Calculated properties

formula, symmetry, method, result
rock-salt PbTe, Fm-3m, r²SCAN+rVV10, one-dimensional rms displacement of Pb atoms at 298 K 0.141 Å; one-dimensional rms displacement of Te atoms at 298 K 0.112 Å
AlBa3BrS4, "Pnma, #62", r²SCAN+rVV10, one-dimensional rms displacement of Ba atoms at 298 K 0.109 Å; one-dimensional rms displacement of Al atoms at 298 K 0.092 Å; one-dimensional rms displacement of S atoms at 298 K 0.117 Å; one-dimensional rms displacement of Br atoms at 298 K 0.119 Å
BiCuSnS4, Imma, r²SCAN, one-dimensional rms displacement of Bi atoms at 298 K 0.111 Å; one-dimensional rms displacement of Cu atoms at 298 K 0.138 Å; one-dimensional rms displacement of Sn atoms at 298 K 0.103 Å; one-dimensional rms displacement of S atoms at 298 K 0.101 Å
La6SbO12, R-3, r²SCAN, one-dimensional rms displacement of La atoms at 298 K 0.077 Å; one-dimensional rms displacement of Sb atoms at 298 K 0.062 Å; one-dimensional rms displacement of O atoms at 298 K 0.092 Å
UO2(O2)·4H2O, C2/c, r²SCAN+rVV10, one-dimensional rms displacement of U atoms at 298 K 0.110 Å; one-dimensional rms displacement of O atoms at 298 K 0.148 Å; one-dimensional rms displacement of H atoms at 298 K 0.190 Å
Ba3Nb16O23, "Cmmm, #65", r²SCAN, one-dimensional rms displacement of Ba atoms at 298 K 0.082 Å; one-dimensional rms displacement of Nb atoms at 298 K 0.053 Å; one-dimensional rms displacement of O atoms at 298 K 0.071 Å
CEr2N2O2, "P-3m1, #164", r²SCAN, one-dimensional rms displacement of Er atoms at 298 K 0.067 Å; one-dimensional rms displacement of C atoms at 298 K 0.082 Å; one-dimensional rms displacement of O atoms at 298 K 0.077 Å; one-dimensional rms displacement of N atoms at 298 K 0.097 Å
Gd3ZnAlS7, P63, r²SCAN, one-dimensional rms displacement of Gd atoms at 298 K 0.094 Å; one-dimensional rms displacement of Zn atoms at 298 K 0.124 Å; one-dimensional rms displacement of Al atoms at 298 K 0.089 Å; one-dimensional rms displacement of S atoms at 298 K 0.094 Å
SrH4P2O6, P-1, r²SCAN+rVV10, one-dimensional rms displacement of Sr atoms at 298 K 0.104 Å; one-dimensional rms displacement of H atoms at 298 K 0.177 Å; one-dimensional rms displacement of P atoms at 298 K 0.105 Å; one-dimensional rms displacement of O atoms at 298 K 0.133 Å
In2Sr, "P6_3/mmc, #194", r²SCAN, one-dimensional rms displacement of Sr atoms at 298 K 0.108 Å; one-dimensional rms displacement of In atoms at 298 K 0.104 Å
CuS7SiTb3, "P6_3, #173", r²SCAN, one-dimensional rms displacement of Tb atoms at 298 K 0.084 Å; one-dimensional rms displacement of Cu atoms at 298 K 0.103 Å; one-dimensional rms displacement of Si atoms at 298 K 0.078 Å; one-dimensional rms displacement of S atoms at 298 K 0.085 Å
Ca3Ce2ZrN6, C2/m, r²SCAN, one-dimensional rms displacement of Ca atoms at 298 K 0.075 Å; one-dimensional rms displacement of Ce atoms at 298 K 0.060 Å; one-dimensional rms displacement of Zr atoms at 298 K 0.066 Å; one-dimensional rms displacement of N atoms at 298 K 0.079 Å
La6O12Sb4Se3, "Fd-3m, #227", r²SCAN, one-dimensional rms displacement of La atoms at 298 K 0.079 Å; one-dimensional rms displacement of Sb atoms at 298 K 0.082 Å; one-dimensional rms displacement of O atoms at 298 K 0.090 Å; one-dimensional rms displacement of Se atoms at 298 K 0.173 Å
TiSi2-type Ge2Ti, -, r²SCAN, one-dimensional rms displacement of Ti atoms at 298 K 0.065 Å; one-dimensional rms displacement of Ge atoms at 298 K 0.076 Å
O12P3Sb2, "R-3, #148", r²SCAN, one-dimensional rms displacement of Sb atoms at 298 K 0.077 Å; one-dimensional rms displacement of P atoms at 298 K 0.083 Å; one-dimensional rms displacement of O atoms at 298 K 0.120 Å
Tl4SiS4, Cc, r²SCAN+rVV10, one-dimensional rms displacement of Tl atoms at 298 K 0.190 Å; one-dimensional rms displacement of Si atoms at 298 K 0.138 Å; one-dimensional rms displacement of S atoms at 298 K 0.167 Å
HLiMnO5S, "P2_1/c, #14", r²SCAN+U, one-dimensional rms displacement of Li atoms at 298 K 0.125 Å; one-dimensional rms displacement of Mn atoms at 298 K 0.096 Å; one-dimensional rms displacement of H atoms at 298 K 0.154 Å; one-dimensional rms displacement of S atoms at 298 K 0.085 Å; one-dimensional rms displacement of O atoms at 298 K 0.108 Å
Br5CoCs3, "I4/mcm, #140", r²SCAN+U+rVV10, one-dimensional rms displacement of Cs atoms at 298 K 0.172 Å; one-dimensional rms displacement of Co atoms at 298 K 0.152 Å; one-dimensional rms displacement of Br atoms at 298 K 0.182 Å
Al2LiPd, "Fm-3m, #225", r²SCAN, one-dimensional rms displacement of Li atoms at 298 K 0.106 Å; one-dimensional rms displacement of Pd atoms at 298 K 0.078 Å; one-dimensional rms displacement of Al atoms at 298 K 0.081 Å
CuS2Y, "P2_12_12_1, #19", r²SCAN, one-dimensional rms displacement of Y atoms at 298 K 0.091 Å; one-dimensional rms displacement of Cu atoms at 298 K 0.131 Å; one-dimensional rms displacement of S atoms at 298 K 0.090 Å
O4SeSn, "Ima2, #46", r²SCAN, one-dimensional rms displacement of Sn atoms at 298 K 0.075 Å; one-dimensional rms displacement of Se atoms at 298 K 0.086 Å; one-dimensional rms displacement of O atoms at 298 K 0.123 Å
Tb4N2Se3, C2/m, r²SCAN, one-dimensional rms displacement of Tb atoms at 298 K 0.075 Å; one-dimensional rms displacement of N atoms at 298 K 0.081 Å; one-dimensional rms displacement of Se atoms at 298 K 0.093 Å
HNa4O5V, "Pnma, #62", r²SCAN, one-dimensional rms displacement of Na atoms at 298 K 0.134 Å; one-dimensional rms displacement of V atoms at 298 K 0.088 Å; one-dimensional rms displacement of O atoms at 298 K 0.124 Å; one-dimensional rms displacement of H atoms at 298 K 0.195 Å
La7Ni3, "P6_3mc, #186", r²SCAN, one-dimensional rms displacement of La atoms at 298 K 0.148 Å; one-dimensional rms displacement of Ni atoms at 298 K 0.157 Å
WMo, Fd-3m, r²SCAN, one-dimensional rms displacement of W atoms at 298 K 0.048 Å; one-dimensional rms displacement of Mo atoms at 298 K 0.050 Å
La2FeGaO6, P21/c, r²SCAN+U, one-dimensional rms displacement of La atoms at 298 K 0.072 Å; one-dimensional rms displacement of Fe atoms at 298 K 0.062 Å; one-dimensional rms displacement of Ga atoms at 298 K 0.059 Å; one-dimensional rms displacement of O atoms at 298 K 0.082 Å
NiSSe, "P2_13, #198", r²SCAN, one-dimensional rms displacement of Ni atoms at 298 K 0.080 Å; one-dimensional rms displacement of Se atoms at 298 K 0.072 Å; one-dimensional rms displacement of S atoms at 298 K 0.075 Å
AgF6Sr2, "Cmce, #64", r²SCAN, one-dimensional rms displacement of Ag atoms at 298 K 0.097 Å; one-dimensional rms displacement of Sr atoms at 298 K 0.087 Å; one-dimensional rms displacement of F atoms at 298 K 0.120 Å
HoKMo2O8, "Pbcn, #60", r²SCAN, one-dimensional rms displacement of K atoms at 298 K 0.145 Å; one-dimensional rms displacement of Ho atoms at 298 K 0.090 Å; one-dimensional rms displacement of Mo atoms at 298 K 0.094 Å; one-dimensional rms displacement of O atoms at 298 K 0.116 Å
double perovskite Ca2MgO6W, -, r²SCAN, one-dimensional rms displacement of Ca atoms at 298 K 0.084 Å; one-dimensional rms displacement of Mg atoms at 298 K 0.069 Å; one-dimensional rms displacement of W atoms at 298 K 0.055 Å; one-dimensional rms displacement of O atoms at 298 K 0.080 Å
LaZnSn, P63/mmc, r²SCAN, one-dimensional rms displacement of La atoms at 298 K 0.085 Å; one-dimensional rms displacement of Zn atoms at 298 K 0.108 Å; one-dimensional rms displacement of Sn atoms at 298 K 0.085 Å
F3Y, "P-3c1, #165", r²SCAN, one-dimensional rms displacement of Y atoms at 298 K 0.071 Å; one-dimensional rms displacement of F atoms at 298 K 0.102 Å